DFT results

- Cs2TiF4Cl2 [C2/m]: LDA (remark: doubtful: it includes the strain energy of another functional's geometry) formation energy per atom -2.99 eV/atom
- Sn6Mg5Ca, thin (010)-oriented layer, approximately 14 Å in thickness, {110}-oriented in the parent tetragonal frame, silver in place of the outermost magnesium: r2SCAN (remark: doubtful) vacuum work function 4.30 eV